Computed values

We ran ωB97M-V//ωB97X-D3(BJ) on the TiF$_{4}$···H pre-reaction complex for gas-phase abstraction leading to TiF$_{3}$ + HF (doublet) (remark: not checked against measurements) and found that its ΔH_298 with respect to the isolated reactants is 1.5 kJ mol⁻¹.
We ran r²SCAN with HSE06 band edges on interstitial Zn in ZrO2 (space group Pca21) (remark: a lower state may be missing) and found that its zero-phonon energy for hole capture at a centre of charge 0 is 3.88 eV, its Franck–Condon relaxation energy on hole trapping by the 0 charge state is 1.14 eV, its mean phonon energy of the q → q + 1 hole-capture transition with q = 0 is 60 meV, its lower bound on the Huang–Rhys factor S for hole capture in charge state 0 is 19.2, its classical hole capture barrier (q = 0) is 1.64 eV and its emission FWHM at 300 K for hole capture in charge state 0 is 0.68 eV.
We ran a collision-limit estimate on ωB97M(2)//PBE0-D3(BJ) on the gas-phase reaction [Zn(OSiMe3)2]2 → 2 Zn(OSiMe3)2 (remark: not checked against measurements) and found that its log₁₀ of the upper-bound high-pressure-limit rate coefficient in s⁻¹ at 200 °C is 3.6, its log₁₀ of the upper-bound high-pressure-limit rate coefficient in s⁻¹ at 300 °C is 6.8 and its log₁₀ of the upper-bound high-pressure-limit rate coefficient in s⁻¹ at 400 °C is 9.1.
We ran r2SCAN on slip by 1/6[11-2] on (111) in tetragonal AlTi (space group P4/mmm) (under 2% compressive biaxial strain in the plane) (remark: not checked against measurements) and found that its ideal shear strength (atoms relaxed only normal to the slip plane) is 4.84 GPa.